formula & symmetry & functional & average DOS within approximately ±0.2 eV of the Fermi level [states/eV per atom] \\
\hline
tetragonal ScLaCd6 & P4/mmm, tetragonal & M06-SX & 0.284 \\